Compound & System & Method & Remark & Result \\
\hline
clean W(110) vs. a-Si$_{3}$N$_{4}$, σ(NH$_{2}$) = 4.3 nm⁻², σ(NH) = 4.3 nm⁻² & initial uptake of Mo(CO)6 after the inhibitor 1,3-dimethylimidazol-2-ylidene (100 Pa; a layer with a one-molecule gap in each cell wherever it stays), precursor pressure of 10 Pa & transition-state theory on r2SCAN+rVV10 (no better than guessing on published processes) & this method missed its lab check on sticking probabilities; first steps on ideal surfaces, not a film's selectivity; one patch of a glass that a learned potential made; the slab has a lower form; this approach missed its lab check on selectivity; uptake on W(110) may be too high & log10 of the uptake rate on W(110) over that on Si3N4 (150 °C) 11.8; log10 of the uptake rate on W(110) over that on Si3N4 (250 °C) 10.3; log10 of the uptake rate on W(110) over that on Si3N4 (350 °C) 9.3 \\
polar orthorhombic (Pca21) HfO2 with Ta on 12.5% of the cation sites and N on 6.25% of the anion sites & stress-free, one quasi-random Hf28Ta4O60N4 cell & HSE & - & mean static permittivity (at fixed strain) 22.5; static permittivity along the long axis a (at fixed strain) 19.8; static permittivity along b (at fixed strain) 23.7; static permittivity along the polar axis c (at fixed strain) 24.1 \\
an adlayer of Cp on Al/Co-terminated CoAl(110) & 1.6 nm² cell & r2SCAN+rVV10//rev-vdW-DF2 & not checked against measurements; lies above a mixture of thinner and denser layers in rev-vdW-DF2; the slab's lower magnetic state isn't used & mean formation energy per adsorbate (3.8 per nm², against CH4(g) and H2(g)) 5.53 eV \\
bcc Mo & vanadium on a lattice site & r²SCAN & the same calculation in PBEsol missed its lab check & relaxation volume -2.4 Å³; slope of the formation energy with tensile biaxial strain in the (110) plane 46 meV/%; slope of the formation energy with tensile strain under uniaxial stress along [100] 21 meV/% \\
monoclinic Ga$_{2}$O$_{3}$ & substitutional Ag on the Ga site, ground-state configuration in each charge state & HSE & the supercell may bias an open shell's anisotropy; not checked against measurements & change in formation energy at a hydrostatic volume change of -1.5% (charge +1, Fermi level at the valence band top) 79 meV; change in formation energy at a hydrostatic volume change of +1.5% (charge +1, Fermi level at the valence band top) -79 meV; change in formation energy at -2% biaxial strain in the (001) plane (charge +1, Fermi level at the valence band top) 127 meV; change in formation energy at +2% biaxial strain in the (001) plane (charge +1, Fermi level at the valence band top) -49 meV; change in formation energy at -1% strain under uniaxial stress along [100] (charge +1, Fermi level at the valence band top) -17 meV; change in formation energy at +1% strain under uniaxial stress along [100] (charge +1, Fermi level at the valence band top) 17 meV \\
gas-phase reaction GaH3 + H2O → GaH2(OH) + H2 & - & transition-state theory on r2SCAN-D4//PBE0-D3(BJ) & not checked against measurements; the barrier from the reactants' complex may be much higher & log10 of the rate per molecule in s⁻¹ under 100 Pa of the co-reactant (200 °C) 0.7; log10 of the rate per molecule in s⁻¹ under 100 Pa of the co-reactant (300 °C) 1.2; log10 of the rate per molecule in s⁻¹ under 100 Pa of the co-reactant (400 °C) 1.6 \\
amorphous indium gallium zinc oxide with an atomic ratio of In:Ga:Zn = 2:1:3 & O atom (bonded to 2 In and 1 Ga at 1.82 to 2.29 Å), defect-free quenched configuration #2 & r²SCAN & such values missed their lab check; a learned potential made the glass & quadrupole coupling C_Q of ¹⁷O 5.00 MHz; field-gradient asymmetry η 0.25 \\
reaction Mo((CH3)3CNH)((CH3)3CN)(NH3)* → Mo((CH3)3CNH2)((CH3)3CN)(NH2)* on Mo/N-terminated β-Mo2N(001) & - & RPBE//rev-vdW-DF2 & this method puts whole depositions too far uphill; the program warned about an electronic state & reaction energy (each species adsorbed separately) -0.16 eV \\
wurtzite ZnO & defect pair of substitutional Mg on the Zn site and the Zn vacancy, charge state -2 & r²SCAN & - & Bader charge of O (one atom 1.4 Å from the defect's centre) -1.36 e; Bader charge of O (one atom 2.2 Å from the defect's centre) -1.25 e; Bader charge of O (mean over 2 atoms 2.6 Å from the defect's centre) -1.36 e; Bader charge of Zn (mean over 4 atoms 2.8 Å from the defect's centre) 1.27 e; Bader charge of O (mean over 2 atoms 3.3 Å from the defect's centre) -1.24 e; Bader charge of O (one atom 3.4 Å from the defect's centre) -1.35 e \\
C$_{2}$H$_{6}$ adsorbed on fluorinated rutile TiO$_{2}$(110) with 5.2 terminal and 5.2 bridging F per nm² & molecularly adsorbed at 0.87 per nm² & r2SCAN+rVV10 & the surface is metastable, as it has a lower form & shortest nonbonded distance from adsorbate H to surface Ti 3.46 Å; largest change in C-H bond length on adsorption 0.001 Å; largest change in C-C bond length on adsorption 0.001 Å \\
gaseous RuH2(PF3)2 & name: dihydridobis(trifluorophosphine)ruthenium & binary-encounter-Bethe (BEB) theory on Hartree-Fock orbitals with an ωB97M-V threshold & not checked against measurements; Hartree-Fock's electronic state may differ from DFT's & electron-impact ionization rate coefficient (Maxwellian electrons, kT = 2 eV) 2.7e-16 m³/s; electron-impact ionization rate coefficient (Maxwellian electrons, kT = 3 eV) 2.1e-15 m³/s; electron-impact ionization rate coefficient (Maxwellian electrons, kT = 5 eV) 1.5e-14 m³/s; electron-impact ionization rate coefficient (Maxwellian electrons, kT = 10 eV) 8.4e-14 m³/s \\
single gas-phase pair of neutral Cs and Re atoms & lowest-energy electronic state found & scalar-relativistic r2SCAN & - & energy of the next electron configuration found above the lowest (2.6 Å apart) 0.42 eV; energy of the next electron configuration found above the lowest (2.8 Å apart) 0.26 eV; energy of the next electron configuration found above the lowest (3 Å apart) 0.19 eV \\
clean tungsten (110) versus OH-terminated amorphous SiO$_{2}$ (4.1 OH/nm²) & initial uptake of (cyclopentadienyl)tris(dimethylamido)hafnium after the inhibitor acetic acid (100 Pa; a full layer wherever it stays), precursor pressure of 10 Pa & transition-state theory on rev-vdW-DF2//r2SCAN+rVV10 (no better than guessing on published processes) & this method missed its lab check on sticking probabilities; first steps on ideal surfaces, not a film's selectivity; one patch of a glass that a learned potential made; the slab has a lower form; this approach missed its lab check on selectivity; uptake on SiO2 may be too low; uptake on W(110) is rough & log10 of the uptake rate on W(110) over that on SiO2 (150 °C) -44.4 \\
amorphous indium gallium zinc oxide with an atomic ratio of In:Ga:Zn = 1:3:2 & O atom (bonded to 3 Ga; 3.74 Å from the defect) at interstitial H (charge -1; as a hydroxyl; nearest metals Ga at 2.4 Å, Zn at 2.6 Å, In at 3.0 Å, Ga at 3.1 Å and Zn at 3.3 Å) & LAK on r2SCAN geometries & such values missed their lab check; a learned potential made the glass; metals trap two of the electrons, and in HSE06 such forms are almost never as stable as charge +1; includes a lasting rearrangement of the glass & quadrupole coupling C_Q of ¹⁷O 4.97 MHz \\
cuprite Cu$_{2}$O & substitutional Ni on the Cu site & r2SCAN with HSE06 band edges & such peaks were too low in GaN; this method missed its lab check on levels & emission peak if radiative (hole capture at charge -1) 1.61 eV \\
a parallel bilayer of WS2 sliding from AbA BcB to AbA CaC stacking & under a vertical pressure of 0.5 GPa, sites lettered from the bottom, anions in capitals & DFT-LDA & not checked against measurements & energy of a shear domain wall (Frenkel-Kontorova model) 1.213 eV/nm; energy of a tensile domain wall (Frenkel-Kontorova model) 1.921 eV/nm; width of a tensile domain wall (Frenkel-Kontorova model) 5.67 nm \\
bare amorphous InGaZnO4 & C atom (bonded to H, O and 2 C) of intact adsorbed AlMe2(OiPr), coverage 0.86 per nm² & PBEsol ΔSCF on r2SCAN+rVV10 geometries & not checked against measurements; one small patch, and a learned potential made the glass & core-level C 1s binding-energy shift (relative to C bonded to H, O and 2 C in gaseous AlMe2(OiPr)) 0.03 eV \\
transition state 3 in the aqueous-phase Si–Ge scission of the SiGe model cluster SiH(GeH$_{3}$)$_{2}$-GeH$_{3}$ by HF & 3 further explicit waters, etchant at 1 mol/L, associative path; at this point: H transfer & ωB97M-V/SMD//B3LYP-D4 & - & Si-Ge Wiberg bond order (bond to the leaving group) 0.04; intrinsic atomic orbital charge on the central Si 0.77 e; intrinsic atomic orbital charge on the leaving Ge -0.13 e \\
SiGe (F-43m) with P on 3.12% of the Si sites (7.3×10²⁰ cm⁻³) & ordered alloy, periodic array of neutral dopants, at the undoped r2SCAN lattice, no spin-orbit coupling & LAK on r2SCAN geometries & not checked against measurements & Fermi level above the conduction band edge 0.203 eV \\
single gas-phase pair of neutral P and Bi atoms & collision treated classically, repulsive wall only, lowest state found, as a function of relative translational energy & scalar-relativistic LDA & not checked against measurements & momentum-transfer cross section (at 100 eV) 4.44 Å²; momentum-transfer cross section (at 300 eV) 2.72 Å²; momentum-transfer cross section (at 1000 eV) 1.46 Å²; momentum-transfer cross section (at 3000 eV) 0.733 Å² \\
EtSH adsorbed on a free monolayer of MoS2 & coverage 0.72 per nm², intact & r2SCAN+rVV10 & - & net Bader charge on the adsorbate 0.01 e; vacuum level shift on adsorption 0.04 eV \\
pristine NiSi(010) in the Pnma setting with b as the smallest lattice parameter & surface Si atom (bonded to 4 Ni, and to B of the adsorbate; 0.1 Å above the adsorbate-free surface's top heavy atom) beside reacted BCl3 (split into BCl2 (on Ni and Si) and Cl (on Si)), coverage = 0.89/nm2 & PBEsol ΔSCF on r2SCAN+rVV10 geometries & its lab check passed, but had no case like this; the thin slab distorts; the surface is metastable, as it has a lower form; other products may be lower & core-level Si 2p3/2 binding energy (from the Fermi level, calibrated to one measured line) 99.05 eV; core-level Si 2p3/2 binding-energy shift (relative to the substrate's own line) -0.71 eV \\
sinoite (Si$_{2}$N$_{2}$O) & substitutional Zn on the Si site, charge -1, spin 1/2, about C1 symmetry, nucleus: Si with 1 O at 1.62 Å and 3 N at 1.71 to 1.73 Å, 1.73 Å from the atom with the most spin, the higher in isotropic coupling's size of 2 such & r2SCAN on HSE06 geometries & the isotropic part lacks core polarization & isotropic ²⁹Si hyperfine coupling a 30.2 MHz; axial ²⁹Si hyperfine coupling b (A∥ = a + 2b) -0.36 MHz \\
single gas-phase pair of neutral Ti and As atoms & lowest state found, E(AB) − E(A) − E(B) & scalar-relativistic r2SCAN & not checked against measurements & interaction energy (0.25 Å apart) 7867.7 eV; interaction energy (0.3 Å apart) 5113.3 eV; interaction energy (0.35 Å apart) 3519.3 eV; interaction energy (0.4 Å apart) 2507.2 eV; interaction energy (0.45 Å apart) 1750.9 eV; interaction energy (0.5 Å apart) 1247.6 eV \\